HSE06 at r2SCAN's lattice run on gallium nitride, In substitutional on Ga next to a H interstitial defect, charge +1, Cs symmetry, local vibrational mode: the highest of 6, mainly a stretch of N-H finished: harmonic wavenumber = 3305 cm-1
scalar-relativistic PBE0 run on an isolated pair of neutral B and Pd atoms, lowest electronic state found, head-on collision, by centre-of-mass energy (remark: not checked against measurements) finished: distance of closest approach (at 1000 eV) = 0.3848 Å, distance of closest approach (at 3000 eV) = 0.2449 Å
r2SCAN-D4//ωB97X-D3(BJ) run on H atom loss from gaseous MoHF4 to form MoF4 (remark: not checked against measurements) finished: bond dissociation energy at 0 K = 1.93 eV
transition-state theory on r2SCAN+rVV10 run on α-cristobalite SiO2(101) with 4.9 F per nm², ligand transfer F* + SOCl2 → Cl* + SOFCl, which hands Cl to a top Si atom (originally bonded to 3 O and 1 F), 1.63 nm² cell (remark: this method missed its lab check on barriers) finished: log10 of the rate of crossing the barrier in s⁻¹ (from the gas at 1 Torr, per free site, 150 °C) = -23.6, log10 of the rate of crossing the barrier in s⁻¹ (from the gas at 1 Torr, per free site, 250 °C) = -18.9, log10 of the rate of crossing the barrier in s⁻¹ (from the gas at 1 Torr, per free site, 350 °C) = -15.7, log10 of the rate constant of crossing the barrier in s⁻¹ (from the adsorbed state, 150 °C) = -16.0, log10 of the rate constant of crossing the barrier in s⁻¹ (from the adsorbed state, 250 °C) = -10.7, log10 of the rate constant of crossing the barrier in s⁻¹ (from the adsorbed state, 350 °C) = -7.1